Calculated properties

Cd4SeTe3 (P3m1), +2% biaxial strain in the (0001) plane by PBEsol -> hole mass (harmonic mean over directions) 0.141 m_e, energy relative to the unstrained cell 5.407 meV/atom, mean in-plane stress, positive in tension 1.407 GPa
NbLi7O6 (R3), -2% (0001) biaxial strain by PBEsol -> hole mass (harmonic mean over directions) 1.210 m_e, energy relative to the unstrained cell 4.261 meV/atom, mean in-plane stress, positive in tension -3.867 GPa
ordered Sn0.5Si0.5O2 (Fmmm), fixed GeSiO4 cell by PBEsol (remark: doubtful) -> hole mass (harmonic mean over directions) 1.591 m_e
In3GaTe2Se2 (P3m1), +2% uniaxial strain along [1-100], other dimensions held by r2SCAN+D3(BJ) -> hole mass (harmonic mean over directions) 0.169 m_e, energy relative to the unstrained cell 2.461 meV/atom, uniaxial stress, positive in tension 1.274 GPa
PbFCl-type SrFCl by rev-vdW-DF2 -> hole mass (harmonic mean over directions) 1.537 m_e
Sr2HfTiO6 (P4/m), +0.75% biaxial strain in the (001) plane by PBE -> hole mass (harmonic mean over directions) 1.284 m_e, energy relative to the unstrained cell 1.175 meV/atom, mean in-plane stress, positive in tension 2.152 GPa
cinnabar (HgS) (P3221), -0.75% (10-10) biaxial strain by PBEsol+D3(BJ) (remark: doubtful) -> hole mass (harmonic mean over directions) 0.477 m_e
CuSbOS (R3m) by PBEsol+D3 (remark: doubtful) -> hole mass (harmonic mean over directions) 0.568 m_e